compound; symmetry; method; result
ZrGa2; Imma; DFT (r2SCAN); net magnetization 0.00 μB per atom
Ba2H3I; P-3m1; r²SCAN+rVV10; calculated band gap 2.67 eV